DFT results

Crystal & Symmetry & Theory & Remark & Formation energy [eV/atom] & expt. \\
\hline
Gd2Pd6Ga3Al15 & R32 & PBE+U & - & -0.6 & - \\
CuZr & Pm-3m & DFT (PBEsol) & - & -0.1 & - \\
lithium barium hydride & Pm$\bar{3}$m & r2SCAN meta-GGA & - & -0.6 & - \\
Au$_{4}$InBi & R3 & DFT (PBEsol) & - & -0.1 & - \\
GeScSbS4 & I-4m2 & RPBE & - & -0.7 & - \\
HfZr$_{3}$O$_{8}$ & Pmmm & vdW-DF-C09 & doubtful: it includes the strain energy of another functional's geometry & -3.7 & - \\
Al4N3P & P3m1 & PBE+D3(BJ) & doubtful: the cell may not be fully relaxed & -0.6 & - \\
LiIr6P4 & P-6m2 & SevenNet-0 (machine-learned potential) & - & -0.5 & - \\
ZnPbPSb & Pmm2 & PET-MAD-S 1.6 (machine-learned potential) & - & 0.0 & - \\
SrMg$_{2}$F$_{6}$ & P$\bar{3}$m1 & DFT (PBEsol) & - & -3.5 & - \\
In$_{3}$Ga$_{5}$As$_{8}$ & P3m1 & DFT (PBE) & - & -0.3 & - \\
CoNi$_{2}$Al$_{3}$ & P2$_{1}$/m & DFT (PBEsol) & - & -0.7 & - \\
HfZr$_{2}$TiSi$_{4}$ & Pmm2 & DFT (PBEsol) & - & -0.6 & - \\
In4P2NSb & R3m & DFT (PBEsol) & - & 0.1 & - \\
PrFeTl & Pnma & DFT (PBE) & - & 0.1 & - \\
WMoO$_{4}$ & P$\bar{6}$m2 & DFT (PBEsol) & doubtful: it includes the strain energy of another functional's geometry & -2.0 & - \\
Na$_{14}$MnNiO$_{9}$ & P3 & PBE+U & - & -1.5 & - \\
Bi$_{5}$Sb$_{3}$Te$_{12}$ & Pm & PW91 & doubtful: it includes the strain energy of another functional's geometry & -0.1 & - \\
chalcopyrite MgSnP$_{2}$ & - & MACE-MPA-0 (machine-learned potential) & - & -0.3 & - \\
La$_{5}$ScO$_{9}$ & R3 & SevenNet-l3i5+D3(BJ) (machine-learned potential) & - & -3.5 & - \\
ScPb$_{2}$NbO$_{6}$ & Amm2 & DFT (PBE) & - & -2.3 & - \\
CaPd$_{2}$Ge$_{2}$ & I4/mmm & MACE-MPA-0 (machine-learned potential) & - & -0.7 & - \\
EuVSe$_{4}$ & I4$_{1}$/amd & DFT (PBEsol) & - & -0.9 & - \\
LiHNb$_{2}$O$_{6}$ & R3 & DFT (PBE) & - & -2.2 & - \\
ScAl$_{3}$O$_{6}$ & R3 & LAK & doubtful: it includes the strain energy of another functional's geometry & -3.4 & - \\
MnPtNi$_{6}$ & Fm$\bar{3}$m & PET-OMat-S (machine-learned potential) & - & -0.1 & - \\
MgZn$_{5}$O$_{6}$ & P3m1 & DFT (PBEsol) & - & -1.7 & - \\
titanium orthosilicate & P$\bar{6}$m2 & MACE-MPA-0 (machine-learned potential) & - & -3.1 & - \\
BaAlBO$_{3}$F$_{2}$ & P$\bar{6}$2c & SevenNet-l3i5 (machine-learned potential) & - & -3.2 & - \\
BaAl2TiO6 & P4/mmm & DFT (PBEsol) & - & -2.7 & - \\
hexagonal Ni2In & P63/mmc & DFT-LDA & doubtful: it includes the strain energy of another functional's geometry & -0.1 & - \\
rutile hafnium oxide & P4$_{2}$/mnm & r2SCAN meta-GGA & - & -3.9 & HfO2 (phase not stated): formation enthalpy -1118 kJ/mol (298 K) \\